Calculated properties

Calculations on F on the O site in VCa2O4Cl (space group Pbcm) (site 8e at 0.21 0.57 0.03) with HSE06 yield a (1+/0) donor level above the valence band of 2.83 eV and a (1+/0) donor level below the conduction band of 2.10 eV.
Calculations on the (001) surface of Ga2TeSe2 (space group I41md) (ending in half a plane of Ga over Te and, on the other side, ending in half a plane of Ga over 2 Se) with r2SCAN+rVV10 yield a γ_avg of 0.82 J m⁻² and an average isotropic surface stress (positive = tensile) of 0.1 N/m.
Calculations on the (010) surface of La2Ti2O7 (space group Cmc21) (ending in O over LaO, from the bulk band edges) with r²SCAN yield an ionization potential (IP) of 6.72 eV.
With HSE06, we obtain for the (010) facet of copper molybdenum fluoride (CuMoF6) (space group P-1) (outermost layer F, subsurface F and F, from the bulk band edges) an ionization potential (IP) of 7.83 eV.